* amorphous Al<sub>2</sub>O<sub>3</sub> film surface with an areal OH density of 7.2/nm², MoO2Cl2 adsorbed on a full inhibitor layer of isopropanol (bound by iPrOH + OH* → C3H7O* + H2O; 3.6 per nm²), less one molecule per cell,, 1.11 nm² surface unit cell: transition-state theory on HSE06-D3(BJ)//r²SCAN+rVV10 (remark: not checked against measurements; one patch of a glass that a learned potential made; the slab has a lower form; with estimated vibrations) activation energy of non-dissociative desorption at 400 °C (Arrhenius) 1.32 eV, 250 °C rate constant for desorption as the intact molecule, as log10(k/s⁻¹) 5.2, 400 °C rate constant for desorption as the intact molecule, as log10(k/s⁻¹) 8.1, 550 °C rate constant for desorption as the intact molecule, as log10(k/s⁻¹) 9.9
* a-Si<sub>3</sub>N<sub>4</sub> with an areal density of 4.3 per nm² for NH<sub>2</sub> and 4.3 per nm² for NH, (cyclopentadienyl)tris(dimethylamido)hafnium adsorbed on a full inhibitor layer of methanesulfonic acid (bound by MeSO3H + NH2* → CH3SO3* + NH3; 3.4 per nm²), less one molecule per cell,, 1.16 nm² surface unit cell: transition-state theory on HSE06-D3(BJ)//r²SCAN+rVV10 (remark: not checked against measurements; one patch of a glass that a learned potential made; the slab has a lower form; with estimated vibrations) activation energy of non-dissociative desorption at 250 °C (Arrhenius) 0.98 eV, 150 °C rate constant for desorption as the intact molecule, as log10(k/s⁻¹) 7.5, 250 °C rate constant for desorption as the intact molecule, as log10(k/s⁻¹) 9.7, 350 °C rate constant for desorption as the intact molecule, as log10(k/s⁻¹) 11.2
* methylated amorphous SiO<sub>2</sub> as a model for SiOCH, with 2.8 Si–CH<sub>3</sub> nm⁻² and 1.4 OH nm⁻², bis(cyclopentadienyl)ruthenium adsorbed on a full inhibitor layer of butylphosphonic acid (bound by BuPO3H2 + OH* → PC4H10O3* + H2O; 0.7 per nm²), 1.45 nm² surface unit cell: transition-state theory on optB88-vdW//r²SCAN+rVV10 (remark: not checked against measurements; one patch of a glass that a learned potential made; the slab may have a lower form; with estimated vibrations) activation energy of non-dissociative desorption at 250 °C (Arrhenius) 0.81 eV, 150 °C rate constant for desorption as the intact molecule, as log10(k/s⁻¹) 6.6, 250 °C rate constant for desorption as the intact molecule, as log10(k/s⁻¹) 8.4, 350 °C rate constant for desorption as the intact molecule, as log10(k/s⁻¹) 9.7
* bare Mo(110), (cyclopentadienyl)tris(dimethylamido)hafnium adsorbed, 1.12 nm² cell: transition-state theory on optB88-vdW//r²SCAN+rVV10 (remark: not checked against measurements) activation energy of non-dissociative desorption at 250 °C (Arrhenius) 2.88 eV, 150 °C rate constant for desorption as the intact molecule, as log10(k/s⁻¹) -11.0, 250 °C rate constant for desorption as the intact molecule, as log10(k/s⁻¹) -4.4, 350 °C rate constant for desorption as the intact molecule, as log10(k/s⁻¹) 0.0, 450 °C rate constant for desorption as the intact molecule, as log10(k/s⁻¹) 3.2
* amorphous HfO<sub>2</sub> film surface with an areal OH density of 6.7/nm², methoxo(methyl)bis(methylcyclopentadienyl)hafnium adsorbed on a full inhibitor layer of acetylacetone (enol) (bound by Hacac + OH* → C5H7O2* + H2O; 3.3 per nm²), 1.19 nm² surface unit cell: transition-state theory on HSE06-D3(BJ)//r²SCAN+rVV10 (remark: not checked against measurements; one patch of a glass that a learned potential made; with estimated vibrations) activation energy of non-dissociative desorption at 250 °C (Arrhenius) 0.70 eV, 150 °C rate constant for desorption as the intact molecule, as log10(k/s⁻¹) 10.4, 250 °C rate constant for desorption as the intact molecule, as log10(k/s⁻¹) 12.0, 350 °C rate constant for desorption as the intact molecule, as log10(k/s⁻¹) 13.1
* bare W(110), bis(cyclopentadienyl)cobalt adsorbed, 1.13 nm² cell: transition-state theory on r²SCAN+rVV10 (remark: the adsorbed molecule has a nearly broken bond) activation energy of non-dissociative desorption at 250 °C (Arrhenius) 4.15 eV, log10 A (s⁻¹), molecular desorption, 250 °C 19.4, 150 °C rate constant for desorption as the intact molecule, as log10(k/s⁻¹) -30.1, 250 °C rate constant for desorption as the intact molecule, as log10(k/s⁻¹) -20.6, 350 °C rate constant for desorption as the intact molecule, as log10(k/s⁻¹) -14.2, 450 °C rate constant for desorption as the intact molecule, as log10(k/s⁻¹) -9.6
* clean (0001) facet of Ru, RuO4 adsorbed on a full inhibitor layer of N,N-dimethylaniline (bound by PhNMe2 → C8H10N* + ½ H2; 1.9 per nm²), less one molecule per cell,, 1.57 nm² surface unit cell: transition-state theory on optB88-vdW//r²SCAN+rVV10 (remark: not checked against measurements; with estimated vibrations) activation energy of non-dissociative desorption at 250 °C (Arrhenius) 4.23 eV, 150 °C rate constant for desorption as the intact molecule, as log10(k/s⁻¹) -32.7, 250 °C rate constant for desorption as the intact molecule, as log10(k/s⁻¹) -23.0, 350 °C rate constant for desorption as the intact molecule, as log10(k/s⁻¹) -16.5
* clean (111) facet of Cu, RuO4 adsorbed on a full inhibitor layer of methanesulfonic acid (bound by MeSO3H → CH3SO3* + ½ H2; 5.4 per nm²), 1.48 nm² surface unit cell: transition-state theory on optB88-vdW//r²SCAN+rVV10 (remark: not checked against measurements; the adsorbed precursor has a lower state, perhaps behind a barrier; the adsorbed precursor is ionized, so this holds only at about one per cell; the inhibitors move aside, over an unknown barrier; the reference layer relaxed to a lower form; with estimated vibrations) activation energy of non-dissociative desorption at 250 °C (Arrhenius) 0.60 eV, 150 °C rate constant for desorption as the intact molecule, as log10(k/s⁻¹) 8.2, 250 °C rate constant for desorption as the intact molecule, as log10(k/s⁻¹) 9.6, 350 °C rate constant for desorption as the intact molecule, as log10(k/s⁻¹) 10.5
* clean TiN(100) surface, bis(ethylcyclopentadienyl)ruthenium adsorbed on a full inhibitor layer of CF3COOH (bound by CF3COOH → C2O2F3* + ½ H2; 5.6 per nm²), 1.78 nm² surface unit cell: transition-state theory on r²SCAN+rVV10 (remark: not checked against measurements; with estimated vibrations) activation energy of non-dissociative desorption at 250 °C (Arrhenius) 0.63 eV, log10 A (s⁻¹), molecular desorption, 250 °C 18.2, 150 °C rate constant for desorption as the intact molecule, as log10(k/s⁻¹) 10.7, 250 °C rate constant for desorption as the intact molecule, as log10(k/s⁻¹) 12.2